Computed values

Task: estimate the r²SCAN result for Gd₇Rh₃ [No. 186].
Answer: EFG Vzz (Rh) 8.81 ×10²¹ V/m² and asymmetry parameter η of the Rh EFG tensor 0.65

Q: What does r2SCAN+rVV10 give for NaAgPo [P4/nmm]?
A: The EFG Vzz (Po) is 23.5 ×10²¹ V/m² and the asymmetry parameter η of the Po EFG tensor is 0.00.

Q: What does r²SCAN give for Nb₆SnTe [No. 200]?
A: The EFG Vzz (Nb) is -4.52 ×10²¹ V/m², the asymmetry parameter η of the Nb EFG tensor is 0.15, the Nb NQCC (absolute value) is 34.9 MHz, the highest pure quadrupole resonance frequency of niobium is 5.81 MHz, the EFG Vzz (Sn) is 0.00 ×10²¹ V/m² and the EFG Vzz (Te) is 0.00 ×10²¹ V/m².

Q: What does r2SCAN+rVV10 give for CsSn₅Cl₁₁ [No. 12]?
A: The EFG Vzz (Cs) is -6.53 ×10²¹ V/m², the asymmetry parameter η of the Cs EFG tensor is 0.87, the Cs NQCC (absolute value) is 0.542 MHz and the highest pure quadrupole resonance frequency of cesium is 0.107 MHz.

Q: What does r²SCAN give for K₃DyV₂O₈ [No. 164]?
A: The EFG Vzz (V) is -2.79 ×10²¹ V/m², the asymmetry parameter η of the V EFG tensor is 0.00, the V NQCC (absolute value) is 3.51 MHz and the highest pure quadrupole resonance frequency of vanadium is 0.752 MHz.

Task: estimate the r2SCAN+rVV10 result for Ba₂LaSnS₅ [No. 36].
Answer: EFG Vzz (La) 8.38 ×10²¹ V/m², asymmetry parameter η of the La EFG tensor 0.30, La NQCC (absolute value) 41.7 MHz, highest pure quadrupole resonance frequency of lanthanum 8.86 MHz, EFG Vzz (Sn) 16.7 ×10²¹ V/m² and asymmetry parameter η of the Sn EFG tensor 0.84

Q: What does r2SCAN+U give for SrCrF₄ [No. 140]?
A: The EFG Vzz (Sr) is 2.95 ×10²¹ V/m², the asymmetry parameter η of the Sr EFG tensor is 0.00, the Sr NQCC (absolute value) is 21.7 MHz, the highest pure quadrupole resonance frequency of strontium is 3.62 MHz, the EFG Vzz (Cr) is 0.90 ×10²¹ V/m² and the asymmetry parameter η of the Cr EFG tensor is 0.68.

Q: What does r²SCAN give for V₇Rh₆ [No. 166]?
A: The EFG Vzz (Rh) is 5.20 ×10²¹ V/m² and the asymmetry parameter η of the Rh EFG tensor is 0.60.

Task: estimate the r2SCAN+U result for CsPuO₄ [No. 14].
Answer: EFG Vzz (Cs) -6.09 ×10²¹ V/m², asymmetry parameter η of the Cs EFG tensor 0.73, Cs NQCC (absolute value) 0.505 MHz and highest pure quadrupole resonance frequency of cesium 0.102 MHz

Task: estimate the r²SCAN result for Yb(NH₂)₂ [No. 141].
Answer: EFG Vzz (N) -7.19 ×10²¹ V/m², asymmetry parameter η of the N EFG tensor 0.85, N NQCC (absolute value) 3.55 MHz, highest pure quadrupole resonance frequency of nitrogen 3.42 MHz, EFG Vzz (H) 3.61 ×10²¹ V/m² and asymmetry parameter η of the H EFG tensor 0.08

Q: What does r²SCAN give for K₂LiNpS₄ [No. 10]?
A: The EFG Vzz (Li) is -0.047 ×10²¹ V/m², the asymmetry parameter η of the Li EFG tensor is 0.58, the Li NQCC (absolute value) is 0.045 MHz and the highest pure quadrupole resonance frequency of lithium is 0.024 MHz.

Q: What does r2SCAN+rVV10 give for C₁₂H₁₆Br₂CuN₄O₄ [No. 14]?
A: The EFG Vzz (Cu) is -14.4 ×10²¹ V/m², the asymmetry parameter η of the Cu EFG tensor is 0.23, the Cu NQCC (absolute value) is 76.8 MHz, the highest pure quadrupole resonance frequency of copper is 38.7 MHz, the EFG Vzz (Br) is -5.04 ×10²¹ V/m² and the asymmetry parameter η of the Br EFG tensor is 0.66.

Q: What does r2SCAN+rVV10 give for Ag₃AlSe₃ [No. 14]?
A: The EFG Vzz (Al) is -1.58 ×10²¹ V/m², the asymmetry parameter η of the Al EFG tensor is 0.85, the Al NQCC (absolute value) is 5.59 MHz and the highest pure quadrupole resonance frequency of aluminum is 1.52 MHz.

Task: estimate the r²SCAN result for copper cobalt tin selenide (Cu₂CoSnSe₄) [No. 121].
Answer: EFG Vzz (Cu) -0.99 ×10²¹ V/m², asymmetry parameter η of the Cu EFG tensor 0.06, Cu NQCC (absolute value) 5.28 MHz, highest pure quadrupole resonance frequency of copper 2.64 MHz, EFG Vzz (Co) 1.19 ×10²¹ V/m² and asymmetry parameter η of the Co EFG tensor 0.04

Q: What does r²SCAN give for La3Rh3Zn [Cmcm]?
A: The EFG Vzz (Zn) is 9.32 ×10²¹ V/m², the asymmetry parameter η of the Zn EFG tensor is 0.52, the Zn NQCC (absolute value) is 27.5 MHz and the highest pure quadrupole resonance frequency of zinc is 7.86 MHz.

Q: What does r²SCAN give for MnRh₄Zn₂Ge [No. 123]?
A: The EFG Vzz (Ge) is 0.53 ×10²¹ V/m², the asymmetry parameter η of the Ge EFG tensor is 0.66, the Ge NQCC (absolute value) is 2.51 MHz and the highest pure quadrupole resonance frequency of germanium is 0.403 MHz.